| formula | space group | case | functional | remark | result | experiment |
|---|---|---|---|---|---|---|
| γ-indium(II) selenide | R3m | 3 GPa | HSE06@PBE | - | calculated smallest valence-to-conduction band gap at the same k-point 1.061 eV | InSe (rhombohedral, R3m) at ambient pressure: smallest direct gap = 1.35 eV |
| YSc2In2N5 | R-3m | uniaxially strained by +2% along [1-100], zero transverse strain | GGA-PBEsol | doubtful | effective mass of electrons 0.57 m₀ | - |
| Nb2CO | P3m1 | - | GGA-PBE | - | density 6.432 g/cm3; mean nearest-neighbour (NN) spacing 2.024 Å; cell parameter a 3.243 Å; unit-cell edge length c 6.061 Å; mean distance between the oxygen site and the 4 closest atoms 2.190 Å | - |
| Si2CGe | Cm | - | rVV10 | - | distance from silicon to the closest atom in its first coordination shell 1.782 Å; distance from Si to its farthest first-shell neighbor 2.507 Å | - |
| InAlN2 | P-6m2 | - | GGA-PBEsol | - | cell parameter a 3.555 Å; unit-cell edge length c 4.599 Å; density 5.601 g/cm3; mean nearest-neighbour (NN) spacing 2.053 Å | - |
| tetragonal lead(II) titanate | - | uniaxial strain ε = -0.5% along [001] | GGA-PBEsol | - | E_strain 0.092 meV/atom; uniaxial stress (+ tensile, − compressive) -0.120 GPa | - |
| FeCo2NiB4 | Pm | -4.5% (100) biaxial strain | revPBE | - | magnetic moment per atom 0.0 μB/atom | - |
| Sr2ZnWO6 | P21/c | +1.5% uniaxial strain along [010] | GLLB-SC | doubtful | direction-averaged hole mass mh (harmonic mean) 0.950 m₀ | - |
| MnFeSb | P4/nmm | - | PET-OMat-S (machine-learned potential) | - | mean atomic volume 16 Å3/atom | - |
| CoNiSi4 | P4/mmm | +3% biaxial strain in the (001) plane, other dimensions held | GGA-PBEsol | doubtful | E_strain 24.88 meV/atom | - |
| MgZn5O6 | Cm | +2.4% (001) biaxial strain | GGA-PBE | - | cell parameter a 17.47 Å; lattice constant b 3.373 Å; unit-cell edge length c 5.156 Å; density 4.888 g/cm3; mean nearest-neighbour (NN) spacing 2.017 Å; distance from zinc to the closest atom in its first coordination shell 2.021 Å | - |
| MgY4ScRh2 | R-3m | - | optB88-vdW | doubtful: it includes the strain energy of another functional's geometry | E_f -0.3 eV atom⁻¹ | - |
| Ba2SrSi6 | P-3m1 | - | PET-OMat-S (machine-learned potential) | - | mean atomic volume 25 Å3/atom | - |
| Na2La2Sn3O10 | I4/mmm | - | r²SCAN | - | effective mass of electrons 0.31 m₀ | - |
| SbAlO3 | R3m | - | r²SCAN | doubtful: it includes the strain energy of another functional's geometry | E_f -2.3 eV atom⁻¹ | - |
| InSc3O6 | R3 | - | mBJ | - | calculated VBM–CBM gap 5.6 eV | - |